First-principles data

crystal, case, functional, remark, result
"amorphous Si3N4 with 4.3 NH2 and 4.3 NH per nm², carrying the product of N-H* + Mo(NMe2)4 → N-Mo(NMe2)3* + HNMe2", "H2 adsorbed, A = 1.16 nm², P = 10 Pa", transition-state theory on rev-vdW-DF2//r2SCAN+rVV10, not checked against measurements; one patch of a glass that a learned potential made; the reference surface relaxed to a lower form; the slab has a lower form, "log10 of the equilibrium fractional coverage by the intact molecule, ignoring reactions (250 °C) -11.1"
"Sn-doped m-ZrO2 (P21/c), 25 cat% Sn", "zero stress, one Zr24Sn8O64 special quasirandom structure (SQS)", HSE06 on r2SCAN+rVV10 geometries, not checked against measurements, energy relative to the polar Pca21 phase -52.2 meV per formula unit